Calculated properties

clean Si(001)-2×1, reaction In (adatom) + Si (top layer) → In (top layer) + Si (adatom) (incorporation of an adatom), 2.36 nm² cell by r2SCAN+rVV10 (remark: includes a change in the dimers' buckling and spins; includes a rearrangement of the surface) => mean bond length ⟨d(In–host)⟩ in the adatom configuration 2.84 Å
clean GaAs(110), neutral In atom on Ga's site, 1.35 nm² cell by r2SCAN+rVV10 => average indium–host bond length in the first atomic layer of the surface 2.58 Å, mean In–host bond length with In one atomic layer below the topmost layer 2.62 Å, avg. In-host bond length (In in atomic layer 3) 2.59 Å, mean length of the In atom's bonds to the host (in the fourth atomic layer) 2.58 Å, mean In-host bond distance (In in the 6th atomic layer) 2.58 Å
clean Al-adatom-reconstructed AlN(0001)-2×2, neutral In atom on Al's site, periodic cell with a 1.00 nm² cross section by r2SCAN+rVV10 => mean length of the In atom's bonds to the host (in an adatom's place) 2.68 Å, mean length of the In atom's bonds to the host (in the top atomic layer (a site that bears an adatom)) 2.37 Å, mean length of the In atom's bonds to the host (in the top atomic layer (a threefold site)) 2.30 Å, mean length of the In atom's bonds to the host (in the third atomic layer) 2.12 Å, mean length of the In atom's bonds to the host (in the fifth atomic layer) 2.11 Å
H-terminated GaN(0001), neutral In atom on Ga's site, H on 3 of every 4 surface atoms, 1.05 nm² slab cell by r2SCAN+rVV10 => mean length of the In atom's bonds to the host (in the top atomic layer (a covered site)) 2.17 Å, mean length of the In atom's bonds to the host (in the top atomic layer (a threefold site)) 2.07 Å, avg. In-host bond length (In in atomic layer 3) 2.11 Å, mean length of the In atom's bonds to the host (in the fifth atomic layer) 2.11 Å
clean Si(001)-2×1, with its top layer of Sb, reaction In (adatom) + Sb (top layer) → In (top layer) + Sb (adatom) (incorporation of an adatom), periodic cell with a 2.36 nm² cross section by r2SCAN+rVV10 => mean length of the In atom's bonds to the host (in the top layer) 2.60 Å